Formula & Symmetry & Method & Result \\
\hline
magnesium gallium aluminum sulfide MgGaAlS$_{4}$ & Imma, orthorhombic & DFT-r2SCAN & electron effective mass m$_{n}$* (density of states) 0.20 mₑ; electron effective density of states (Nc) at 300 K 2.2e+18 cm⁻³; gap to the next-higher conduction band 0.43 eV; effective hole mass 0.71 mₑ; effective hole mass for density of states calculations 2.0 mₑ; valence-band effective DOS at 300 K 6.9e+19 cm⁻³ \\
Y$_{5}$O$_{4}$(SeO$_{3}$)$_{2}$Cl$_{3}$ & C2/m, monoclinic & DFT-r2SCAN & electron effective mass m$_{n}$* (density of states) 3.5 mₑ; electron effective density of states (Nc) at 300 K 1.6e+20 cm⁻³; gap to the next-higher conduction band 0.24 eV; effective hole mass 2.0 mₑ; effective hole mass for density of states calculations 7.6 mₑ; valence-band effective DOS at 300 K 5.2e+20 cm⁻³ \\
strontium copper oxide Sr$_{16}$Cu$_{8}$O$_{23}$ & P$\bar{1}$, triclinic & DFT-r2SCAN & electron effective mass m$_{n}$* (density of states) 9.5 mₑ; electron effective density of states (Nc) at 300 K 7.4e+20 cm⁻³; ΔE to next CB (same spin) 0.11 eV; effective hole mass 10 mₑ; effective hole mass for density of states calculations 14 mₑ; valence-band effective DOS at 300 K 1.3e+21 cm⁻³ \\
NaLi2TlCl6 & R3 & DFT-r2SCAN & electron effective mass m$_{n}$* (density of states) 1.2 mₑ; electron effective density of states (Nc) at 300 K 3.2e+19 cm⁻³; gap to the next-higher conduction band 4.49 eV; effective hole mass 5.1 mₑ; effective hole mass for density of states calculations 13 mₑ; valence-band effective DOS at 300 K 1.1e+21 cm⁻³ \\
Fe$_{3}$Cm(BO$_{3}$)$_{4}$ & R32, rhombohedral & r2SCAN+U & electron effective mass m$_{n}$* (density of states) 22 mₑ; electron effective density of states (Nc) at 300 K 2.6e+21 cm⁻³; ΔE to next CB (same spin) 0.00 eV; effective hole mass 4.4 mₑ; effective hole mass for density of states calculations 4.9 mₑ; valence-band effective DOS at 300 K 2.7e+20 cm⁻³ \\
barium hafnium ruthenium oxide Ba$_{4}$HfRu$_{3}$O$_{12}$ & R$\bar{3}$m, rhombohedral & DFT-r2SCAN & electron effective mass m$_{n}$* (density of states) 5.8 mₑ; electron effective density of states (Nc) at 300 K 3.5e+20 cm⁻³; ΔE to next CB (same spin) 0.00 eV; effective hole mass 8.2 mₑ; effective hole mass for density of states calculations 8.9 mₑ; valence-band effective DOS at 300 K 6.6e+20 cm⁻³ \\
Na2Ni3Se4 & Fmmm & DFT-r2SCAN & electron effective mass m$_{n}$* (density of states) 0.97 mₑ; electron effective density of states (Nc) at 300 K 2.4e+19 cm⁻³; gap to the next-higher conduction band 1.20 eV; effective hole mass 1.3 mₑ; effective hole mass for density of states calculations 2.2 mₑ; valence-band effective DOS at 300 K 8e+19 cm⁻³ \\
AlPSe4 & C2/c & r2SCAN+rVV10 & electron effective mass m$_{n}$* (density of states) 0.85 mₑ; electron effective density of states (Nc) at 300 K 2e+19 cm⁻³; gap to the next-higher conduction band 0.71 eV; effective hole mass 2.2 mₑ; effective hole mass for density of states calculations 3.1 mₑ; valence-band effective DOS at 300 K 1.4e+20 cm⁻³ \\